Calculated properties

crystal, symmetry, case, method, result, experiment
C₄H₇BrINS₂, No. 9, -, TASK, calculated direct band gap 3.075 eV, -
Mg4SiGeO8, F-43m, "+1.5% biaxial strain in the (001) plane, other dimensions held", HSE, calculated direct band gap 5.719 eV; direction-averaged in-plane stress σ_ip (positive for tension) 6.074 GPa, -
C₅H₃BrN₂Se₂, No. 1, pressure: 4 GPa, HSE06+D3, calculated direct band gap 3.161 eV; hole eff. mass (directional harmonic avg.) 1.248 m₀, -
Li₅Co₂S₄Br, No. 44, -, HSE, calculated direct band gap 3.151 eV; largest local spin magnetic moment μ_spin 2.299 Bohr magnetons, -
CsICl₆, No. 148, under biaxial strain of -1.5% in the (0001) plane, DD-RSH-CAM, calculated direct band gap 4.491 eV; median optical transition energy E_med 6.884 eV, -
zinc blende SiGe, No. 216, "under uniaxial strain of +2% in the [001] direction, other dimensions fixed", PBE0, calculated direct band gap 3.061 eV, -
YLu₂NbO₇, No. 63, using the LaLu₂NbO₇ cell parameters, EV93, calculated direct band gap 2.961 eV, -
C₂₀H₁₄N₂O₈, No. 2, pressure: 8 GPa, DD-RSH-CAM, calculated direct band gap 3.376 eV, -
ZnAs₂Te, No. 160, under biaxial strain of +1% in the (0001) plane, r2SCAN+D4, calculated direct band gap 0.794 eV, -
C₉Fe₃O₉Te₂, No. 2, pressure: 1 GPa, HSE, calculated direct band gap 2.689 eV, -
MgZn₄Se₂Te₃, No. 160, -, HSE, calculated direct band gap 1.613 eV, -
C₃H₃BrN₂S₃, No. 11, under biaxial strain of -1.5% in the (001) plane, LDA, calculated direct band gap 1.497 eV, -
Hf2ZrTiO8, C2/m, -, HSE, calculated direct band gap 4.126 eV; hole eff. mass (directional harmonic avg.) 2.037 m₀, -
C4H4O2, P21, at 2 GPa, PBEsol+D3(BJ), calculated direct band gap 3.374 eV, -
wurtzite aluminium arsenide, -, -, GW (G0W0 from PBE), calculated direct band gap 2.437 eV, AlAs (F-43m): smallest direct gap 3.13 eV
SrPdSb₂O₆, No. 146, using the SrPdBi₂O₆ cell parameters, rSCAN, calculated direct band gap 0.849 eV, -